Calculated properties

Formula & Symmetry & System & Theory & Remark & Result \\
\hline
Ta & Im3̄m, no. 229 & Ti solute substituting for Ta at the screw dislocation with Burgers vector 1/2⟨111⟩, b = 1/2⟨111⟩, line direction ⟨111⟩, defect spacing of 8.5 Å along the line & r²SCAN on PBEsol geometries & this method missed its lab check & segregation energy to the dislocation, sign chosen so that positive means attraction 0.16 eV \\
monoclinic (P21/c) ZrO2 with Al on 3.12% of the cation sites and F on 1.56% of the anion sites & - & stress-free, one quasi-random Zr31AlO63F cell & r²SCAN+rVV10 & - & monoclinic angle β 99.1 deg; average volume per cation 35.01 Å3 \\
interstitial Ni in amorphous SiO₂ & - & charge state 0, averaged over the lowest-energy site in each cell & PBEsol on r²SCAN geometries & not checked against measurements; a learned potential made the glass; this method may prefer other sites & formation energy in the Ni-rich limit (bulk Ni reference) 3.37 eV; insertion energy relative to an isolated Ni atom -2.09 eV \\
Cu diffusion within the Σ5 symmetric tilt grain boundary with (310) boundary plane and [001] tilt axis in fcc Au & - & - & PBEsol & the same calculation in r2SCAN missed its lab check; may depend on the cell's width & activation energy for diffusion along [13̄0] (including any defect formation energy) 1.11 eV; activation energy difference relative to bulk diffusion, along the easiest direction -0.45 eV; activation energy in the easiest direction minus the bulk value, plus the segregation energy -0.71 eV \\
SiClCH₃ on Cu(111) & - & - & optB88-vdW//rev-vdW-DF2 & the same calculation in rev-vdW-DF2 missed its lab check & E_f (vs. CH₄(g), SiH₄(g), HCl(g), H₂(g)) -1.03 eV \\
H₂ on Ir(111) in the presence of preadsorbed EtCp (1.2 ligands/nm²) & - & 1.61 nm² surface supercell & optB88-vdW//rev-vdW-DF2 & the same calculation in rev-vdW-DF2 missed its lab check on clean surfaces & chemisorption or physisorption energy (negative if bound) -0.11 eV \\
O vacancy in the near-interface region of SiO₂ on strained Si₀.₅Ge₀.₅(001) (matched to Si) & - & 2-coordinated site (all Si) in amorphous SiO₂, 2.7 Å away from interface 1 & HSE06 & one site in one model; one charge is only metastable; not converged with the cell's size; this method missed its lab check & defect transition level (+2/+1) above E_V of Si₀.₅Ge₀.₅ -0.83 eV; thermodynamic transition level (+2/+1), energy below the conduction band edge of Si₀.₅Ge₀.₅ 1.57 eV; ε(+2/+1) − E_VBM, a-SiO₂ 3.32 eV; E_C − E_t (+2/+1, a-SiO₂) 4.15 eV; defect transition level (+2/0) above E_V of Si₀.₅Ge₀.₅ -1.99 eV; thermodynamic transition level (+2/0), energy below the conduction band edge of Si₀.₅Ge₀.₅ 2.72 eV \\
trigonal Te & - & interstitial B atom (Bᵢ) & r²SCAN+rVV10 with HSE06 band edges & an unsure finite-size correction; a lower state may be missing; a charge may not be stable; this method missed its lab check on levels & ZPL energy for hole capture by the 0 charge state 0.34 eV; relaxation energy E_rel (hole capture, initial charge 0) 0.09 eV; emission linewidth at room temperature for hole capture by the 0 charge state 0.16 eV \\
N1 Ti1 & Fm3̄m, no. 225 & constant hydrostatic P = 8 GPa, tension ∥ [100], other σ_ij relaxed, σ and ε referenced to the state under P alone & r2SCAN & - & true axial stress σ_t under 1% tensile strain 6.26 GPa; true axial stress σ_t under 2.5% tensile strain 14.2 GPa; true axial stress σ_t under 5% tensile strain 24.6 GPa; true axial stress σ_t under 7.5% tensile strain 32.2 GPa \\
polar Pca2₁ Hf₀.₅Zr₀.₅O₂ containing Mn on 3.12% of cation sites together with compensating O-site vacancies on 1.56% of O sites & - & 0 GPa, one Zr₁₆Hf₁₅MnO₆₃ quasirandom supercell, spatially uniform +P to −P switching, tetragonal pathway & HSE06 on r²SCAN+rVV10 geometries & - & theoretical band gap (at the transition state) 4.00 eV \\
free-standing rock-salt (Fm-3m) MgO(210) slab with 9 cation layers & - & nothing adsorbed on either face & r²SCAN+rVV10 & not checked against measurements & distance between cation planes 1 and 2, counting inward from the surface (average of top and bottom faces) 0.952 Å; distance between cation planes 2 and 3, counting inward from the surface (average of top and bottom faces) 0.730 Å; distance between cation planes 3 and 4, counting inward from the surface (average of top and bottom faces) 1.091 Å; distance between cation planes 4 and 5, counting inward from the surface (average of top and bottom faces) 0.902 Å \\
gas-phase electron-impact dissociative ionization e + Co(SiH₃)(CO) → Co(SiH₃)⁺ + CO + 2e & - & - & PBE0-D3(BJ)//ωB97X-D3(BJ) & not checked against measurements & thermochemical threshold at 0 K 8.99 eV \\
an isolated pair of neutral Tc and W atoms & - & lowest electronic state found, relative to the separate atoms & scalar-relativistic Hartree-Fock & not checked against measurements; lacks spin-orbit coupling, which matters here & V(r = 1.1 Å) 133.8 eV; V(r = 1.2 Å) 81.08 eV; V(r = 1.3 Å) 49.37 eV; V(r = 1.4 Å) 30.16 eV; V(r = 1.5 Å) 18.82 eV; V(r = 1.6 Å) 11.95 eV \\
underdense amorphous InGaZnO₄ of density 5.53 g/cm³ & - & 12 non-hydroxyl O atoms (those within 4 Å of the defect) at interstitial H (charge +1; as a hydroxyl; nearest metals Zn at 2.5 Å, In at 2.6 Å, Zn at 2.6 Å, Ga at 2.7 Å and Zn at 2.9 Å) & r2SCAN & not checked against measurements; a learned potential made the glass; the structure isn't a minimum in HSE06; includes a lasting rearrangement of the glass; without the cell's charged background, about 0.2 eV higher per unit of positive charge & mean initial-state ΔE_B(O 1s) relative to the same atoms with no defect 0.14 eV \\
aqueous [HfF3(OH)(H2O)2] & - & octahedral, singlet & B3LYP-D4/C-PCM with no outer waters & - & O-H bond distance (most positive H) 0.971 Å; vibrational zero-point energy 169.8 kJ/mol; coordination number of hafnium 6 \\
4H-SiC & - & vacancy on the C sublattice (V_C), quasi-cubic C site, spin moment 0 μB in charge state +2 and 1 μB in charge state +1 & HISS + one-dimensional multiphonon theory with HSE06 coupling & the carrier changes its orbital on the way; from an extrapolated curve; other routes probably dominate; such values missed their lab check badly, and real capture can be far faster & direct MPE electron capture cross section at room temperature (initial charge +2) 7.3e-19 cm² \\